{"formula": "CN2Nb2W", "sg": "No. 187", "case": "F_N defect, on 1 of 8 sublattice sites", "xc": "DFT (r2SCAN)", "substitution energy [eV]": 1.7}
{"formula": "Mg3S5Te3Zn5", "sg": "No. 156", "case": "Ga_Zn defect (site 5 of 5), on 1 of 15 sublattice sites", "xc": "r2SCAN+D4", "substitution energy [eV]": 1.3}
{"formula": "Al2LaY", "sg": "No. 225", "case": "Pb_Al defect, on 1 of 16 sublattice sites", "xc": "DFT-LDA", "remark": "doubtful: it includes the strain energy of another functional's geometry", "substitution energy [eV]": -0.2}
{"formula": "Pb3O4", "sg": "Pbam", "case": "As substituting for Pb (site 1 of 2), 1 in 12", "xc": "rev-vdW-DF2", "remark": "doubtful: it includes the strain energy of another functional's geometry", "substitution energy [eV]": -0.3}
{"formula": "CdS2Te2Zn3", "sg": "No. 8", "case": "Ga_Zn defect (site 6 of 6), on 1 of 12 sublattice sites", "xc": "r2SCAN+D3(BJ)-ATM", "substitution energy [eV]": 1.1}
{"formula": "rock-salt NZr", "case": "C_N defect, on 1 of 16 sublattice sites", "xc": "MACE-MPA-0 (machine-learned potential)", "substitution energy [eV]": 1.2}
{"formula": "Al2Ga6NP7", "sg": "No. 160", "case": "Se_P defect (site 3 of 7), on 1 of 21 sublattice sites", "xc": "DFT (PBEsol)", "remark": "doubtful: it relaxed to a cell whose proportions differ from the given one's by over 8%", "substitution energy [eV]": 0.3}
{"formula": "AsNbPTa", "sg": "No. 9", "case": "Pb_As defect (site 1 of 2), on 1 of 8 sublattice sites", "xc": "DFT-LDA", "remark": "doubtful: it includes the strain energy of another functional's geometry", "substitution energy [eV]": 3.4}